Computed values

According to HSE06-D3(BJ)//r2SCAN+rVV10, the etch step (*O)2SiF2 + HF(g) → (*O)SiF3 + *OH (HF breaking the Si-O back bond; once the site has reacted with 1 HF) on a-SiO2 slab carrying 1.4 free OH per nm² of surface (at the Si that starts bonded to F at 1.58, F at 1.58, O at 1.59 and O at 1.61 Å, whose 1.59 Å bond breaks, 1.45 nm² cell) (remark: one patch of a glass that a learned potential made; one site of one small amorphous model; the surface is metastable, as it has a lower form) has a calculated pre-reaction bandgap of the thin slab with surface states of 7.12 eV, an E_HOMO (slab, before reaction, vs. vacuum) of -9.14 eV and a vacuum-aligned LUMO level of the starting slab of -2.01 eV.